Computed values

Calculations on Si-O bond breaking by acid hydrolysis (H3O⁺, aqueous) in the Si(CH3)F2-OSiH3 cluster model of a low-dielectric-constant organosilicate (3 further explicit waters, etchant at 1 mol/L, associative path) with ωB97M-V/SMD//B3LYP-D4 (remark: this method missed its lab check; probably too high, as the hydronium must stay beside the bond) yield an electronic energy of the product complex relative to the isolated reactants of -6.4 kJ/mol.
With ωB97M-V/SMD//B3LYP-D4, we obtain for the aqueous cleavage of the Si-N bond of Si(NHSiH3)(NH2)2-NHSiH3 (a cluster model of silicon nitride) by HF2⁻ with NH4⁺ (3 further explicit waters, etchant at 1 mol/L, its parts already together, associative path) (remark: this method missed its lab check) an electronic energy of the product complex relative to the isolated reactants of -117.7 kJ/mol.